Simulation summary

Task: estimate the r2SCAN result for Ag₃Pd₃GaO₈ [C2/m, no. 12].
Answer: principal component of the electric field gradient at the gallium site 6.51 ×10²¹ V/m², EFG asymmetry parameter η at the Ga site 0.88, magnitude of e²qQ/h at the Ga site 26.9 MHz and highest-frequency Ga NQR line 15.1 MHz

Task: estimate the r2SCAN result for Au₅In₂Sb₂ [P-3m1, no. 164] (remark: metallic, and in good metals electrons carry most of the heat).
Answer: Pugh's ductility index (B/G) 6.34, longitudinal sound velocity 2.97 km s⁻¹, speed of sound (transverse waves) 1.07 km s⁻¹, Debye velocity 1.22 km s⁻¹, θD 128 K and glass limit of κ_lat 0.36 W/m·K